Simulation summary

[HSE06] RuB [I41md] (remark: doubtful: it includes the strain energy of another functional's geometry): energy relative to the P-6m2 structure = 93.63 meV/atom
[r2SCAN+rVV10] HfS [P63mc]: energy relative to the P-6m2 structure = 575.4 meV/atom